binary-encounter-Bethe (BEB) theory on G0W0 levels//ωB97X-D3(BJ) predicts that gaseous Zn(nPr) (name: propylzinc) (remark: not checked against measurements) has a total electron-impact ionization cross section at 8 eV of 0.178 Å², a total electron-impact ionization cross section at 10 eV of 0.571 Å², a total electron-impact ionization cross section at 12 eV of 1.13 Å², a total electron-impact ionization cross section at 15 eV of 2.54 Å², a total electron-impact ionization cross section at 20 eV of 5.17 Å² and a total electron-impact ionization cross section at 30 eV of 8.90 Å². HSE06 gives Ca on Pb's site in Pb2ZrTiO6 (space group R3m) (on the 3a site with 9 O neighbours at a mean 2.77 Å) (remark: this charge state isn't settled) a distance from the Ca atom to its nearest neighbour, O (charge +4) of 2.40 Å, a displacement of the Ca atom from the lattice site (charge +4) of 0.23 Å, a distance from the Ca atom to its nearest neighbour, O (charge +3) of 2.34 Å, a displacement of the Ca atom from the lattice site (charge +3) of 0.42 Å, a distance from the Ca atom to its nearest neighbour, O (charge +2) of 2.35 Å and a displacement of the Ca atom from the lattice site (charge +2) of 0.29 Å. r²SCAN ΔSCF on r²SCAN+rVV10 geometries gives a C atom (bonded to 3 H and N; one of 6 alike) of intact adsorbed In(NMe2)3 on hydroxyl-terminated α-Al2O3(0001) at a bridging OH coverage of 15.3 nm⁻² (adsorption density 0.73 nm⁻²) (remark: its lab check passed, but had no case like this) a core-level C 1s binding energy (from the vacuum level of the adsorbate-free surface, calibrated to one measured line) of 289.96 eV. ωB97X-D3(BJ) predicts that gaseous VCl3(NHtBu)⁺ (singlet, cation of: (tert-butylamido)trichlorovanadium) (remark: the ion is at best metastable) has a shortest V-Cl distance (center to ligand) of 2.062 Å, a longest V-Cl distance (center to ligand) of 2.082 Å, a V-N distance of 1.724 Å, a smallest Cl-V-Cl angle of 109 degrees, a largest Cl-V-Cl angle of 111 degrees and a smallest Cl-V-N angle of 107 degrees. r²SCAN predicts that a Ga atom (bonded to 4 O; 3.85 Å from the defect) at an O vacancy holding two H (charge 0; as two H on metals; the missing O was bonded to 1 Ga and 3 Zn; nearest metals Ga at 1.8 Å, Zn at 2.1 Å, Zn at 2.2 Å, Zn at 3.1 Å and Zn at 3.2 Å) in amorphous Ga-Zn oxide (Ga:Zn = 1:2) (remark: such values missed their lab check; a learned potential made the glass; includes a lasting rearrangement of the glass) has a quadrupole coupling C_Q of ⁷¹Ga of 9.4 MHz and a field-gradient asymmetry η of 0.67. PBEsol gives the band of the antisymmetric C-H stretch of CH3 bonded to three Mo (one mode per cell) at the reacting site after the step Pt(MeCp)Me3 → Pt(MeCp)Me2* + Me* on pristine Mo(110) (lateral cell size 1.1 nm²) (remark: such values missed their lab check in r2SCAN+rVV10; other bonds also changed, which the equation doesn't show; the product may have lower forms) a harmonic wavenumber of 2588 cm-1. r²SCAN ΔSCF on r²SCAN+rVV10 geometries predicts that a surface Hf atom (bonded to 6 O, and to F of the adsorbate; 1.2 Å below the adsorbate-free surface's top heavy atom) beside intact adsorbed hexafluorobutadiene on bare, unpassivated (001) surface of the monoclinic polymorph of HfO2 (adsorption density 0.95 nm⁻²) (remark: its lab check passed, but had no case like this; the surface is metastable, as it has a lower form; at best metastable, as a reacted form is lower; a bond of the surface opens; less sure for a transition metal in a compound) has a core-level Hf 4f7/2 binding-energy shift (relative to the substrate's own line) of 0.27 eV, an initial-state part of the Hf 4f7/2 shift (relative to the substrate's own line) of 0.10 eV and a final-state (screening) part of the Hf 4f7/2 shift (relative to the substrate's own line) of 0.17 eV. LAK on r²SCAN geometries predicts that an O atom (bonded to 3 Ga at 1.81 to 2.16 Å) in amorphous Ga2O3 (defect-free, quenched sample 7) (remark: such values missed their lab check; a learned potential made the glass) has a quadrupole coupling C_Q of ¹⁷O of 5.33 MHz.